Calculated properties

NaAlP2SeS5 (P1, triclinic) was studied in r²SCAN+D3(BJ)-ATM, where its enthalpy of mixing ΔH_mix from the C2 end members NaAlP2Se6 and NaAlP2S6 equals 3.556 meV/atom.